HSE06+D3 predicts that Cd5Zn(OH)S5Cl in Pm, No. 6 has a calculated band gap Eg of 2.4 eV.
r2SCAN meta-GGA gives ZrRu4Ga3 in R-3m, No. 166 a calculated band gap Eg of 0.0 eV.